We ran DFT (LDA) on the (100) CaTiN2 surface [Pmmn, orthorhombic] (5.4 Å film) (remark: doubtful: it includes the strain energy of another functional's geometry) and found that its surface energy is 1.6 J/m². We ran EAM (force field) on the (10-10) FePt2 surface [P-62m, hexagonal] (6.4 Å film) and found that its surface energy is 2.4 J/m². We ran DFT-r2SCAN on a neutral Al vacancy defect (site 1 of 4) in ordered AlP0.25As0.75 [R3m, rhombohedral] (32-atom cell, from the pure elements) and found that its defect formation energy is 5.1 eV. We ran DFT-HSE06 on the (100) surface of Na2TlPS4 [I-42m] (10.6 Å film) and found that its theoretical band gap is 3.3 eV.